Calculated properties

compound	case	theory	remark	result
otherwise H-terminated Si(111)	band of the antisymmetric deformation of GeH3 bonded to Si (2 modes per cell) at the reacting site after the step GeH4(g) → GeH3* + H* (at two neighbouring top atoms (bare Si and bare Si)), cell area 1.2 nm²	DFT (PBEsol)	not checked against measurements; the product may have lower forms; rough, from few k-points	IR intensity per cell summed over both in-plane directions 120 km/mol
hydroxylated α-Al$_2$O$_3$(0001) (15.3 bridging OH/nm²)	band of the bend of OH bonded to two Al (mixed with the bend of OH bonded to two Al and Hf; the 2nd highest in wavenumber of 4 such; 2 modes per cell) at the reacting site after the step O-H* + O-HfCl3* → (O)2HfCl2* + HCl (earlier: HfCl4 binds at O-H and loses Cl as HCl), cell area 1.4 nm²	rev-vdW-DF2	not checked against measurements; the product may have lower forms	surface-normal component of the infrared intensity per cell 33 km/mol
β-Si$_3$N$_4$(0001) with 6.0 NH$_2$/nm² and 6.0 NH/nm²	band of the rock of NH2 bonded to Si (one mode per cell) at the reacting site after the step N-HfCl3* + NH3 → N-HfCl2(NH2)* + HCl (earlier: HfCl4 binds at N-H and loses Cl as HCl), cell area 1.5 nm²	DFT (PBEsol)	not checked against measurements; the product may have lower forms; less sure, as it couples to atoms that were held	surface-normal component of the infrared intensity per cell 10 km/mol
hydroxylated monoclinic HfO$_2$(-111) with terminal and bridging OH densities of 2.3 and 2.3 nm⁻² respectively	band of the bend of OH bonded to two Hf (the higher in wavenumber of 2 such; one mode per cell) at the reacting site after the step O-H* + SiMe3Cl → O-SiMe3* + HCl, cell area 1.3 nm²	r²SCAN+rVV10	not checked against measurements; the product may have lower forms	surface-normal component of the infrared intensity per cell 110 km/mol
Q³ α-cristobalite SiO$_2$(101) surface (4.9 SiOH nm⁻²)	band of the symmetric Si-O stretch of O bonded to C and Si (mixed with the skeletal bend at Si bonded to C and three O; the higher in wavenumber of 2 such; one mode per cell) at the reacting site after the step O-H* + SiPh(OMe)3 → O-SiPh(OMe)2* + MeOH, cell area 1.6 nm²	r²SCAN+rVV10	not checked against measurements; the product may have lower forms	surface-normal component of the infrared intensity per cell 33 km/mol
Ge(100)-(2×1) with coadsorbed OH and H (one pair per dimer, all OH along one edge of the dimer row)	band of the torsion of CH3 bonded to N (mixed with the skeletal bend at Hf bonded to three N and O; 2 modes per cell) at the reacting site after the step O-H* + Hf(NMe2)4 → O-Hf(NMe2)3* + HNMe2, cell area 1.3 nm²	DFT (PBEsol)	not checked against measurements; the product may have lower forms	surface-normal component of the infrared intensity per cell 0.0 km/mol
4H-SiC(11-20) covered with hydrogen except at the reacting site	band of the rock of SiH3 bonded to C (mixed with the motion of the slab's own bonds; the higher in wavenumber of 2 such; one mode per cell) at the reacting site after the step SiH4(g) → SiH3* + H* (at two bonded surface atoms (bare Si and bare C)), cell area 1.1 nm²	DFT (PBEsol)	not checked against measurements; the product may have lower forms	surface-normal component of the infrared intensity per cell 0.0 km/mol